First-principles data

We ran LDA+SOC on Ru2LaSiAs (I4mm) ((001) in-plane biaxial strain of -0.5%) and found that its computed band-gap energy is 0.00 eV.
We ran HSE on alpha-VIr (Cmmm) (-1.2% uniaxial strain along [010]) and found that its lowest q = 0 optical phonon frequency ν_opt (minus sign if imaginary) is 132.6 cm⁻¹.
When SnZrS3Se (P3m1) is calculated with DD-r²SCANH, the computed smallest direct gap is 2.181 eV.
We ran HSE06+D3 on ZrSe2Br2 (C2/m) and found that its computed band-gap energy is 2.08 eV.
When Ge2S3 (R-3) is calculated with rVV10, the elastic stiffness coefficient c33 is 32.60 GPa, the elastic stiffness coefficient c44 is 22.73 GPa and the ν (Hill average) is 0.291. Experimentally, Ge2S3 (amorphous) has a Poisson's ratio of 0.244 (glass).
When Al4PAs3 (R3m) (-1% biaxial strain in the (0001) plane) is calculated with r²SCAN, the strain perpendicular to the (0001) plane is 0.499 %.
When B2Cl3I3 (P-6) is calculated with HSE06+D3, the unit-cell parameter a is 7.130 Å, the cell parameter along the c axis is 7.147 Å, the density ρ is 2.685 g/cc, the mean NN distance is 1.922 Å, the shortest bond length from I to its first coordination sphere is 2.110 Å and the maximum distance from I to its first-shell neighbors is 2.110 Å.
When AgCa2O6I (R3) (uniaxial strain ε = +3% along [1-100]) is calculated with r²SCAN, the axial stress under uniaxial loading (tensile positive) is 2.786 GPa.
When IrW (Cmmm) (same cell size and shape as VIr) is calculated with GGA-PBEsol, the electronic DOS in a window of about ±0.2 eV centered on the Fermi energy is 0.692 states/eV per atom, the average Fermi velocity is 4.247 10⁵ m/s, the free-carrier plasma energy averaged over all directions is 5.749 eV and the ρ × λ (directional average) is 7.945 10⁻¹⁶ Ω m².
We ran r²SCAN on Al2Co3Nb (P4/mmm) (at a pressure of 10 GPa) and found that its unit-cell parameter a is 2.742 Å, its cell parameter along the c axis is 9.263 Å, its density ρ is 7.718 g/cc, its mean NN distance is 2.438 Å, its shortest bond length from Nb to its first coordination sphere is 2.642 Å and its maximum distance from Nb to its first-shell neighbors is 2.742 Å.
We ran HSEsol on ZnPt3O6 (Cmmm) and found that its computed band-gap energy is 1.17 eV.
We ran PET-OMat-S (machine-learned potential) on Rh4NiRuAl6 (I4/mmm) and found that its elastic stiffness coefficient c44 is 110.2 GPa, its ν (Hill average) is 0.289, its longitudinal wave velocity of the polycrystalline aggregate is 6.345 km s⁻¹, its transverse sound velocity v_t of the polycrystalline aggregate is 3.455 km s⁻¹ and its Debye temperature from elastic wave velocities is 484.7 K.
When AgZn3Ba2 (R-3m) is calculated with SevenNet-l3i5 (machine-learned potential), the lowest q = 0 optical phonon frequency ν_opt (minus sign if imaginary) is -62.26 cm⁻¹.
When Ni3Au2 (I4/mmm) (at a pressure of 3 GPa) is calculated with r²SCAN, the unit-cell parameter a is 3.026 Å, the cell parameter along the c axis is 14.30 Å, the density ρ is 14.46 g/cc, the mean NN distance is 2.535 Å and the first-shell ⟨d⟩ at the Ni site is 2.688 Å.
When Al4NAs2Sb (I-4) is calculated with PET-MAD-S 1.6 (machine-learned potential) (remark: without LO-TO splitting), the ω_max(Γ) is 552 cm⁻¹.
We ran PET-OMat-S (machine-learned potential) on GaPtZr4 (I422) and found that its lowest q = 0 optical phonon frequency ν_opt (minus sign if imaginary) is 86.82 cm⁻¹.
We ran HSE on CuPd3Fe2 (P4/mmm) (same cell size and shape as Fe2Pd3Au) and found that its total magnetic moment per atom is 1.28 Bohr magnetons per atom.
When Hf2RuRh (Fm-3m) is calculated with r²SCAN, the ν (Hill average) is 0.380, the longitudinal wave velocity of the polycrystalline aggregate is 4.448 km s⁻¹, the transverse sound velocity v_t of the polycrystalline aggregate is 1.955 km s⁻¹ and the Debye temperature from elastic wave velocities is 256.0 K.
When NiTiAs (P63/mmc) (same cell size and shape as HfNiAs) is calculated with HSE12s, the electronic DOS in a window of about ±0.2 eV centered on the Fermi energy is 0.481 states/eV per atom, the spin polarisation in the vicinity of the Fermi level is 14.38 % and the largest local spin magnetic moment μ_spin is 0.094 Bohr magnetons.
When In3AlP2 (Ibam) (on the lattice of Na3AlP2) is calculated with GGA-PBEsol, the electronic DOS in a window of about ±0.4 eV centered on the Fermi energy is 0.406 states/eV per atom.
When BiSc3SeTe5 (Cm) is calculated with r²SCAN+rVV10, the shortest bond length from Se to its first coordination sphere is 2.863 Å and the maximum distance from Se to its first-shell neighbors is 3.335 Å.
We ran GGA-PBEsol on CsSiS3 (P-1) (remark: without LO-TO splitting) and found that its ω_max(Γ) is 549 cm⁻¹.
We ran vdW-DF3-opt1 on CdI2-type HfSe2 (uniaxial strain ε = +0.8% along [1-100]) and found that its mean atomic volume is 24.6 Å³ per atom.
When InGaAl2O6 (R-3) is calculated with r²SCAN+D3(BJ), the computed smallest direct gap is 4.288 eV.